Computed values

At the RPBE//rev-vdW-DF2 level, the decomposition of O3* to O2* + O* over Ru(0001) in the presence of coadsorbed cyclopentadienyl (Cp) at 1.3 nm⁻² (slab cell with a surface area of 1.59 nm²) (remark: an adsorbed state may be short-lived; it may split as it lands; no saddle, as the path falls straight to the products; a reactant or product has no intact minimum; further bonds break past the saddle) shows an energy of the proposed path's top above the separately adsorbed products of 3.02 eV.
At the r2SCAN+rVV10//rev-vdW-DF2 level, the surface reaction H2(ad) → 2 H(ad) on Mo(110) with coadsorbed N(CH3)2 (4.5 nm⁻²) (slab cell with a surface area of 1.12 nm²) (remark: the same calculation in rev-vdW-DF2 missed its lab check on clean surfaces' barriers; the layer rearranges into a higher form than its reference, and a lower one may exist; no saddle, as the path falls straight to the products; the top lies below the separated reactants or products) shows an energy of the proposed path's top above the separately adsorbed products of 1.51 eV and an energy of the proposed path's top relative to the gas-phase reactant of -0.16 eV.